## MgZnO2 in R3m, at 4 GPa
HSE06+BSE results
n at 589 nm including e–h interaction: 2.008